Computed values

Calculations on MgHg2Hf3Ti3Ag3 (space group Cmm2) (+0.5% uniaxial strain along [010]) with DFT-r2SCAN yield a longest Mg bond length in the first coordination shell of 3.117 Å and an avg. transverse strain εT of -0.192 %.